First-principles data

Formula  System  Theory  Remark  Result
Al/Sc-terminated Al3Sc(111) with adsorbed AlH2Cl  -  detailed balance with unit sticking on RPBE//rev-vdW-DF2  the same calculation in rev-vdW-DF2 missed its lab check on binding energies; some starts fell apart, so it may be short-lived  log10 of the desorption rate constant in s⁻¹ (200 °C) 4.5; log10 of the desorption rate constant in s⁻¹ (300 °C) 6.6; log10 of the desorption rate constant in s⁻¹ (400 °C) 8.0
V_O defect in the TaN(001)–m-HfO2(001)–TaN(001) sandwich  d = 1.9 Å from the electrode's outermost plane, interface 2, 2 Hf + 1 Ta coordination, 7.5×10¹³ cm^-2  LAK  one site in one model; includes another atom's leaving its site; not checked against measurements  formation energy at the electrode's Fermi level (against O2 molecules) 3.96 eV; scavenging energy to move this site's O into the electrode (negative if favourable) (between the electrode's inner atoms) 1.83 eV; scavenging energy to move this site's O into the electrode (negative if favourable) (in a vacancy of N that the electrode already has) 1.77 eV; energy to move this site's O to the nearer interface (negative if favourable) -1.86 eV
(111) face of silicon with one hydrogen atom chemisorbed on every outermost atom  reaction Si-H* + AlCl3 → Si-AlCl2* + HCl (ligand exchange on a hydrogen-ended surface), simulation cell of area 1.15 nm²  HSE06-D3(BJ)//r2SCAN+rVV10  its k-points omit Γ, so the gap may be too wide  computed gap of the thin slab with its surface states (before the step) 1.85 eV; highest occupied level of the slab (before the step, relative to vacuum) -5.27 eV; lowest unoccupied level of the slab (before the step, relative to vacuum) -3.42 eV; computed gap of the thin slab with its surface states (at the transition state) 1.84 eV; computed gap of the thin slab with its surface states (after the step, with any gaseous product gone) 1.85 eV; highest occupied level of the slab (after the step, with any gaseous product gone, relative to vacuum) -5.71 eV
gas-phase reaction B(OiPr)3 + H2S → B(OiPr)2(SH) + iPrOH  -  ωB97M(2)//PBE0-D3(BJ)  not checked against measurements  reaction enthalpy at 298 K 69.4 kJ/mol
gas-phase dissociation BCl2(NEtMe) → BCl2 + NEtMe  -  B2GP-PLYP-D3(BJ)//ωB97X-D3(BJ)  not checked against measurements  bond dissociation energy at 0 K 5.32 eV
gas-phase reaction Si(CH3)3(NHSi(CH3)3) + cyclo[OSiH2OSiH2] → Si(CH3)3(NHSiH2OSiH2OSi(CH3)3)  second reactant: a molecular model of a siloxane ring of two Si; surface modeled: silica  transition-state theory with Eckart tunneling on r2SCAN-D4//ωB97X-D3(BJ)  not checked against measurements  log10 of the rate constant in cm³ molecule⁻¹ s⁻¹ (100 °C, high-pressure limit) -23.4; log10 of the rate constant in cm³ molecule⁻¹ s⁻¹ (200 °C, high-pressure limit) -22.0; log10 of the rate constant in cm³ molecule⁻¹ s⁻¹ (300 °C, high-pressure limit) -21.0; log10 of the rate constant in cm³ molecule⁻¹ s⁻¹ (400 °C, high-pressure limit) -20.3
amorphous In-Ga-Zn oxide (In:Ga:Zn = 3:1:2)  In atom (neighbours O at 2.18, 2.18, 2.23, 2.25, 2.25 and 2.32 Å; nearest metal Ga at 3.05 Å; 2.59 Å from the defect) at interstitial H (charge +1; as a hydroxyl; nearest metals In at 2.6 Å, In at 2.6 Å, In at 2.7 Å, In at 3.1 Å and In at 3.3 Å)  DFT-r2SCAN  not checked against measurements; a learned potential made the glass; without the cell's charged background, about 0.2 eV higher per unit of positive charge; with the core hole its sign may differ  initial-state In 1s binding-energy shift (relative to its element's mean in the defect-free film) 0.39 eV; initial-state In 1s binding-energy shift (relative to the same atom without the defect) 0.29 eV
bare Ru(0001)  reaction MoO2Cl2 → MoO2Cl* + Cl* at a full inhibitor layer of pyridine (bound by pyridine → pyridine*; 2.5 per nm²), less one molecule per cell,, 1.57 nm² cell, gas at 10 Pa  transition-state theory on rev-vdW-DF2//r2SCAN+rVV10  not checked against measurements; an upper limit; with estimated vibrations  log10 of the net rate per site in s⁻¹, ignoring competing reactions (250 °C) 4.2; log10 of the net rate per site in s⁻¹, ignoring competing reactions (400 °C) 4.2; log10 of the net rate per site in s⁻¹, ignoring competing reactions (550 °C) 4.1
gas-phase reaction Te(SMe)2 → Te(SMe) + SMe  -  r2SCAN-D4//PBE0-D3(BJ)  not checked against measurements  bond dissociation enthalpy at 298 K 199.4 kJ/mol
solid Si12H12O18 (SMILES O1[SiH]2O[SiH]3O[SiH]4O[SiH]1O[SiH]1O[SiH](O2)O[SiH]2O[SiH]5O[SiH](O[SiH](O2)O3)O[SiH](O[SiH](O5)O1)O4)  Pbca molecular crystal, 8 f.u. per primitive cell  rev-vdW-DF2  -  mean Si-O bond length 1.633 Å; shortest intermolecular Si-Si contact 3.94 Å; shortest intermolecular Si-H contact 3.05 Å; shortest intermolecular Si-O contact 3.35 Å
4H-SiC  C-site O paired with a vacant C site, 4H polytype, charge -1, spin 1/2, on the hexagonal site of C and the quasi-cubic site of C, about Cs symmetry, nucleus: C with 4 Si at 1.86 to 1.93 Å, 3.91 Å from the atom with the most spin  r2SCAN on HSE06 geometries  -  net spin on the atom (in its Voronoi cell) 0.003 electrons
bare a-HfO2  reaction BuSH → SBu* + H* (by S-H scission; BuSH = butanethiol), at a gas pressure of 10 Pa, in a 1.19 nm² simulation cell  transition-state theory on optB88-vdW//r2SCAN+rVV10  r2SCAN+rVV10 missed its lab check on sticking probabilities; no saddle was found; one patch of a glass that a learned potential made; the product can fall back, so it assumes a further step that takes 1 s  log10 of the net rate per site in s⁻¹, ignoring competing reactions (150 °C) 4.4; log10 of the net rate per site in s⁻¹, ignoring competing reactions (250 °C) 4.3; log10 of the net rate per site in s⁻¹, ignoring competing reactions (350 °C) 2.2; log10 of the net rate per site in s⁻¹, ignoring competing reactions (450 °C) 0.0